compound  symmetry  system  theory  remark  result
GeTe2  -  (001) film, about 12 Å thick, with S for the outermost Te  HSE06  -  calculated minimum direct band gap 0.931 eV
Ag4Au5Cu  P2/m  -  r²SCAN  -  atomic volume 16.8 Å3/atom
RbWCl6  R-3m  -  optPBE-vdW  doubtful: a missing or small moment may come from starting with too little spin, or none  electronic density of states near the Fermi level (within about 0.4 eV) 0.889 states/eV per atom
tetragonal Al₂MnV  P4/mmm, no. 123  Al_V⁰, 32-atom cell  r²SCAN  doubtful  electronic density of states near the Fermi level (within about 0.4 eV) 0.492 states/eV per atom; spin polarization ratio near the Fermi energy -22.72 %; net spin magnetisation per cell 24.44 μ_B; highest spin moment of any atom 3.096 μ_B